Computed values

4H-carborundum (P6₃mc), magnesium atom occupying a silicon lattice site next to a scandium atom occupying a silicon lattice site, 4H polytype, charge -1, Cs symmetry, local vibrational mode: the 2nd highest of 3, mostly of atoms other than the defect's Mg, in a phonon gap by r2SCAN meta-GGA (remark: the ground state's spin is unsure) -> share of the mode's kinetic energy (on a C 2.08 Å from the defect's Mg) 0.38, share of the mode's kinetic energy (on a nearby C, the higher in share of 2 such) 0.18, share of the mode's kinetic energy (on a C 2.10 Å from the defect's Mg) 0.06, share of the mode's kinetic energy (on the defect's Mg) 0.03, share of the mode's kinetic energy (on a nearby C, the lower in share of 2 such) 0.03
α-quartz GeO2 (P3121), Al on Ge's site next to interstitial H, charge 0, C1 symmetry, local vibrational mode: the 3rd highest of 6, in a phonon gap by r2SCAN meta-GGA -> share of the mode's kinetic energy (on an O 0.98 Å from the defect's H) 0.24, share of the mode's kinetic energy (on the defect's H) 0.24, share of the mode's kinetic energy (on the defect's Al) 0.19, share of the mode's kinetic energy (on an O 1.72 Å from the defect's Al) 0.08, share of the mode's kinetic energy (on an O 1.73 Å from the defect's Al) 0.06, share of the mode's kinetic energy (on a nearby Ge, the higher in share of 2 such) 0.04
cubic yttrium sesquioxide (Ia3̄), nitrogen atom occupying an oxygen lattice site next to a silicon atom occupying an yttrium lattice site, charge +3, C1 symmetry, local vibrational mode: the 3rd highest of 5 by r2SCAN meta-GGA -> share of the mode's kinetic energy (on the defect's Si) 0.41, share of the mode's kinetic energy (on an O 1.66 Å from the defect's Si) 0.33, share of the mode's kinetic energy (on an O 1.65 Å from the defect's Si) 0.14, share of the mode's kinetic energy (on an O 1.64 Å from the defect's Si) 0.07, share of the mode's kinetic energy (on the defect's N) 0.02, angle of the motion from a ⟨100⟩ direction (for the defect's Si) 26 degrees
wurtzite GaN (P63mc), Li on Ga's site next to Sc on Ga's site, charge -2, Cs symmetry, local vibrational mode: the 3rd highest of 9, mostly of atoms other than the defect's Li by r2SCAN meta-GGA (remark: may lie within the host's longitudinal optical band) -> share of the mode's kinetic energy (on an N 2.01 Å from the defect's Li, the higher in share of 2 such) 0.28, share of the mode's kinetic energy (on an N 2.01 Å from the defect's Li, the lower in share of 2 such) 0.25, share of the mode's kinetic energy (on an N 2.03 Å from the defect's Li) 0.13, share of the mode's kinetic energy (on a nearby Sc) 0.02